hexagonal ruthenium (P6_3/mmc), C_i–C_i defect pair, supercell of 96 sites, d(C–C) = 2.75 Å, 2 host neighbors in common, CN(C–Ru) = 6 each by DFT (r2SCAN) (remark: not checked against measurements; may not be converged with the cell's size) => pair binding energy (positive when binding is favorable) -0.331 eV
cubic copper (Fm-3m), pair of substitutional aluminum atoms on the Cu sublattice, 108-site supercell, pair separation 3.58 Å, lattice-site separation 3.57 Å, 4 common host neighbors by RPBE on rescaled r2SCAN geometries (remark: the same calculation in r2SCAN missed its lab check on indium's pairs in Cu and Ag; may not be converged with the k-mesh) => pair binding energy (positive when binding is favorable) 0.013 eV
single K atom on unsupported graphene with one V_C point defect by r2SCAN+rVV10 (remark: this method missed its lab check) => adsorption energy at the most stable site, relative to the isolated atom (positive = bound) 2.53 eV, energy of the transition state for crossing the sheet, with the free atom as zero 6.23 eV, E_f at the lowest-energy site (μ_K = bulk K) -1.61 eV, formation energy of the pass-through transition state, referenced to bulk K 7.15 eV, relative energy of the deepest site (zero: adatom on pristine sheet) -1.08 eV, E_TS for penetration vs. adatom on the pristine sheet 7.69 eV
isolated Ni atom on defective free-standing ML 1T-PtSe2 (one V_Se, upper Se sublayer) by rev-vdW-DF2 on r2SCAN+rVV10 geometries (remark: the same calculation in r2SCAN+rVV10 missed its lab check) => adsorption energy at the most stable site, relative to the isolated atom (positive = bound) 4.67 eV, energy of the transition state for crossing the sheet, with the free atom as zero -3.40 eV
one Co atom on a free-standing pristine ZrS2 monolayer with the octahedral 1T structure by HSE06+rVV10 on r2SCAN+rVV10 geometries (remark: the same calculation in r2SCAN+rVV10 missed its lab check) => adsorption energy at the most stable site, relative to the isolated atom (positive = bound) 3.04 eV, energy of the transition state for crossing the sheet, with the free atom as zero -0.64 eV
one Ta atom on suspended single-layer 1H-WSe2 with a pair of neighbouring V_Se in the upper face by rev-vdW-DF2 on r2SCAN+rVV10 geometries (remark: the same calculation in r2SCAN+rVV10 missed its lab check) => adsorption energy at the most stable site, relative to the isolated atom (positive = bound) 6.87 eV, energy of the transition state for crossing the sheet, with the free atom as zero -2.10 eV, relative energy of the deepest site (zero: adatom on pristine sheet) -5.05 eV, E_TS for penetration vs. adatom on the pristine sheet -0.28 eV
one Sc atom on free-standing monolayer 1H-NbS2 with one S vacancy in the upper face by RPBE on rev-vdW-DF2 geometries (remark: the same calculation in r2SCAN+rVV10 missed its lab check; a site away from the opening is lower) => adsorption energy at the most stable site, relative to the isolated atom (positive = bound) 5.55 eV, relative energy of the deepest site (zero: adatom on pristine sheet) 0.60 eV
one Hf atom on free-standing monolayer 1H-WS2 with a vacancy of one W and three of its S neighbours (cut from the upper face) by RPBE on r2SCAN+rVV10 geometries (remark: the same calculation in r2SCAN+rVV10 missed its lab check) => adsorption energy at the most stable site, relative to the isolated atom (positive = bound) 7.79 eV, relative energy of the deepest site (zero: adatom on pristine sheet) -6.46 eV
single Sn adatom on a free-standing h-BN monolayer containing a single B vacancy by RPBE on r2SCAN+rVV10 geometries (remark: the same calculation in r2SCAN+rVV10 missed its lab check) => adsorption energy at the most stable site, relative to the isolated atom (positive = bound) 6.77 eV, relative energy of the deepest site (zero: adatom on pristine sheet) -6.73 eV
W single atom + 21.8° 5/7 tilt GB (B-B bonds) in free-standing h-BN monolayer by HSE06+rVV10 on r2SCAN+rVV10 geometries (remark: the same calculation in r2SCAN+rVV10 missed its lab check) => adsorption energy at the most stable site, relative to the isolated atom (positive = bound) 0.90 eV, energy of the transition state for crossing the sheet, with the free atom as zero 0.95 eV, relative energy of the deepest site (zero: adatom on pristine sheet) -0.57 eV, E_TS for penetration vs. adatom on the pristine sheet 1.27 eV
one Pd atom on a free-standing pristine SnS2 monolayer with the octahedral 1T structure by rev-vdW-DF2 on r2SCAN+rVV10 geometries (remark: the same calculation in r2SCAN+rVV10 missed its lab check) => adsorption energy at the most stable site, relative to the isolated atom (positive = bound) 3.33 eV, energy of the transition state for crossing the sheet, with the free atom as zero -1.30 eV
lone platinum atom on a free-standing one-layer 1H-NbS2 membrane with one vacant S column (two S atoms missing) by RPBE on rev-vdW-DF2 geometries (remark: the same calculation in r2SCAN+rVV10 missed its lab check) => adsorption energy at the most stable site, relative to the isolated atom (positive = bound) 5.72 eV, energy of the transition state for crossing the sheet, with the free atom as zero -4.35 eV, relative energy of the deepest site (zero: adatom on pristine sheet) -2.43 eV, E_TS for penetration vs. adatom on the pristine sheet -1.07 eV
cubic rhodium metal (Fm-3m), pair of substitutional aluminum atoms on the Rh sublattice, 108-atom host supercell by DFT (r2SCAN) (remark: this method missed its lab check on indium's pairs in Cu and Ag) => binding energy of the lowest-energy configuration found (positive = attractive) -0.037 eV
K adatom on free-standing 1H-MoS2 monolayer with a θ = 21.8° 5-7 tilt GB featuring S-S bonds by r2SCAN+rVV10 (remark: this method missed its lab check) => adsorption energy at the most stable site, relative to the isolated atom (positive = bound) 3.13 eV, energy of the transition state for crossing the sheet, with the free atom as zero 3.73 eV, E_f at the lowest-energy site (μ_K = bulk K) -2.21 eV, formation energy of the pass-through transition state, referenced to bulk K 4.65 eV, relative energy of the deepest site (zero: adatom on pristine sheet) -1.19 eV, E_TS for penetration vs. adatom on the pristine sheet 5.67 eV
isolated Bi atom on defective free-standing ML 1T-PtS2 (one V_S, upper S sublayer) by RPBE on r2SCAN+rVV10 geometries (remark: the same calculation in r2SCAN+rVV10 missed its lab check; may not be converged) => adsorption energy at the most stable site, relative to the isolated atom (positive = bound) 2.16 eV, energy of the transition state for crossing the sheet, with the free atom as zero 0.53 eV, relative energy of the deepest site (zero: adatom on pristine sheet) -2.09 eV, E_TS for penetration vs. adatom on the pristine sheet 0.61 eV
one Cr atom on free-standing monolayer 1T-SnS2 with one S vacancy in the upper face by rev-vdW-DF2 on r2SCAN+rVV10 geometries (remark: the same calculation in r2SCAN+rVV10 missed its lab check; a lower state that displaces an atom of the sheet isn't counted) => adsorption energy at the most stable site, relative to the isolated atom (positive = bound) 4.69 eV, relative energy of the deepest site (zero: adatom on pristine sheet) -1.09 eV
one Ga atom on a free-standing pristine ZrS2 monolayer with the octahedral 1T structure by r2SCAN+rVV10 (remark: this method missed its lab check) => adsorption energy at the most stable site, relative to the isolated atom (positive = bound) 2.47 eV, E_f at the lowest-energy site (μ_Ga = bulk Ga) 0.56 eV
single Sn atom on suspended single-layer 1H-TaS2 with one V_S in the top face by RPBE on rev-vdW-DF2 geometries (remark: the same calculation in r2SCAN+rVV10 missed its lab check) => adsorption energy at the most stable site, relative to the isolated atom (positive = bound) 2.75 eV, energy of the transition state for crossing the sheet, with the free atom as zero 2.04 eV, relative energy of the deepest site (zero: adatom on pristine sheet) 0.36 eV, E_TS for penetration vs. adatom on the pristine sheet 5.15 eV
individual In atom on a free-standing 1H-WSe2 membrane with a defect cut from its upper face by removing one W and three Se atoms bonded to it by rev-vdW-DF2 on r2SCAN+rVV10 geometries (remark: the same calculation in r2SCAN+rVV10 missed its lab check) => adsorption energy at the most stable site, relative to the isolated atom (positive = bound) 2.35 eV, energy of the transition state for crossing the sheet, with the free atom as zero -1.83 eV, relative energy of the deepest site (zero: adatom on pristine sheet) -1.64 eV, E_TS for penetration vs. adatom on the pristine sheet -1.12 eV
one Mo atom on a perfect GaSe monolayer without a substrate by RPBE on r2SCAN+rVV10 geometries (remark: the same calculation in r2SCAN+rVV10 missed its lab check) => adsorption energy at the most stable site, relative to the isolated atom (positive = bound) 2.69 eV
single Na adatom on suspended graphene with one C vacancy, biaxially stretched by 2% by rev-vdW-DF2 on r2SCAN+rVV10 geometries (remark: the same calculation in r2SCAN+rVV10 missed its lab check) => adsorption energy at the most stable site, relative to the isolated atom (positive = bound) 2.00 eV
one Zn atom on free-standing monolayer 1H-NbS2 with one S vacancy in the upper face by RPBE on rev-vdW-DF2 geometries (remark: the same calculation in r2SCAN+rVV10 missed its lab check) => adsorption energy at the most stable site, relative to the isolated atom (positive = bound) 0.66 eV, energy of the transition state for crossing the sheet, with the free atom as zero 1.97 eV, relative energy of the deepest site (zero: adatom on pristine sheet) -0.04 eV, E_TS for penetration vs. adatom on the pristine sheet 2.59 eV
single Cr adatom on free-standing monolayer h-BN with an H-terminated six-atom ring vacancy (6 rim atoms, one H each) by rev-vdW-DF2 on r2SCAN+rVV10 geometries (remark: the same calculation in r2SCAN+rVV10 missed its lab check) => adsorption energy at the most stable site, relative to the isolated atom (positive = bound) 0.30 eV, energy of the transition state for crossing the sheet, with the free atom as zero 0.58 eV, relative energy of the deepest site (zero: adatom on pristine sheet) -0.06 eV, E_TS for penetration vs. adatom on the pristine sheet 0.83 eV
Ag adatom on substrate-free graphene with a nanopore of four missing atoms (one C and its three nearest neighbours) by r2SCAN+rVV10 (remark: this method missed its lab check) => adsorption energy at the most stable site, relative to the isolated atom (positive = bound) 1.25 eV, energy of the transition state for crossing the sheet, with the free atom as zero -1.17 eV, E_f at the lowest-energy site (μ_Ag = bulk Ag) 1.91 eV, formation energy of the pass-through transition state, referenced to bulk Ag 1.99 eV, relative energy of the deepest site (zero: adatom on pristine sheet) -0.98 eV, E_TS for penetration vs. adatom on the pristine sheet -0.89 eV